Calculated properties

| Formula | Case | Functional | Remark | Infrared intensity I⊥ (per cell, field perpendicular to the surface plane) [km/mol] |
|---|---|---|---|---|
| NH2/NH-terminated β-Si3N4(0001) (6.0 NH2 nm⁻², 6.0 NH nm⁻²) | band of the bend of NH bonded to two Si (one mode per cell) at the reacting site after the step N-MoF5* + N2H4 → N-MoF4(NHNH2)* + HF (earlier: MoF6 binds at N-H and loses F as HF; one surface proton had also moved), 1.5 nm² supercell | r2SCAN+rVV10 | not checked against measurements; the product may have lower forms | 1.3 |